Calculated properties

According to r2SCAN+U, La2CrSbO7 (Imma) has an elastic constant (C11) of 301 GPa, an elastic constant (C12) of 103 GPa, an elastic constant (C13) of 124 GPa, an elastic constant (C22) of 304 GPa, an elastic constant (C23) of 121 GPa and an elastic constant (C33) of 276 GPa.
According to r²SCAN, YMnIr (Imma) has a unscreened plasma energy of free electrons of 3.77 eV, a least unscreened plasma energy over polarisations of 3.65 eV, a lowest plasmon of 12.90 eV, a plasmonic quality −ε1/ε2 at 633 nm of 0.06, a sunlight absorbed by an opaque piece of 43 % and a daylight through a 10 nm film of 25 %.
At the r²SCAN level, BaAg2SnGe (P4/nmm) shows a permittivity at 633 nm (ε1) of -3.7 and a permittivity at 633 nm (ε2) of 7.8.
At the r²SCAN level, CuZnAl (Pnma) shows a permittivity at 633 nm (ε1) of -13 and a permittivity at 633 nm (ε2) of 17.
According to r2SCAN+rVV10, C22H24O8 (P-1) has a volume of 8.6 Å³ per atom.
At the r²SCAN level, Zr5Fe4Rh (P4/mmm) shows a unscreened plasma energy of free electrons of 4.25 eV, a least unscreened plasma energy over polarisations of 2.64 eV, a lowest plasmon of 15.72 eV, a sunlight absorbed by an opaque piece of 43 %, a daylight through a 10 nm film of 25 % and a width of hyperbolic range of 0.00 eV.
According to r²SCAN, CaCu2 (Imma) has a resistivity times mean free path along worst axis of 17.7 ×10⁻¹⁶ Ω m².
At the r²SCAN level, wurtzite-derived ZnTiN2 shows an electrons per atom (filled shells, Zn 3d) of 9.9, a band centre from the valence band top (filled shells, Zn 3d) of -5.28 eV, an electrons per atom (filled shells, Ti 3d) of 2.2, a band centre from the valence band top (filled shells, Ti 3d) of -2.34 eV, an electrons per atom (filled shells, N 2p) of 4.4 and a band centre from the valence band top (filled shells, N 2p) of -2.21 eV.
According to r²SCAN, Ti3GaC (Pmmn) has a resistivity times mean free path along worst axis of 38.3 ×10⁻¹⁶ Ω m².
According to HSE06, 6H-LiBa3Ir2O9 has a computed least direct gap of 0.50 eV.
According to HSE06, C20H20N10NiO2S4 (P-1) has a computed band gap of 3.00 eV.
According to r²SCAN, Sc5AuIn4 (P4/mmm) has an electrons per atom (filled shells, Sc 3d) of 1.9, a band centre from the Fermi level (filled shells, Sc 3d) of -1.67 eV, an electrons per atom (filled shells, Au 5d) of 9.6, a band centre from the Fermi level (filled shells, Au 5d) of -5.32 eV, an electrons per atom (filled shells, In 5s) of 1.2 and a band centre from the Fermi level (filled shells, In 5s) of -5.93 eV.
According to r2SCAN+U, Y2NiGeO6 (P21/c) has a largest spin moment within a sphere of 1.69 μB and a best other order less best altermagnet of -0.3 meV per magnetic atom.
According to r²SCAN, SrIr2Sn2 (I4/mmm) has a field gradient Vzz (Sr) of -4.95 ×10²¹ V/m², a field gradient's asymmetry (Sr) of 0.00, a quadrupole coupling size (Sr) of 36.5 MHz, a highest NQR line (Sr) of 6.08 MHz, a field gradient Vzz (Sn) of 8.44 ×10²¹ V/m² and a field gradient's asymmetry (Sn) of 0.00.
According to r²SCAN, Pt4Sb (Imma) has a colour CIELAB (L*) of 82, a colour CIELAB (a*) of 1, a colour CIELAB (b*) of 1 and a colour CIELAB (C*) of 2.
According to r2SCAN+rVV10, Cs2OsOCl5 (I4mm) has a hole mass (in the ab plane) of 13 m_e and a hole mass (along c) of 5.6 m_e.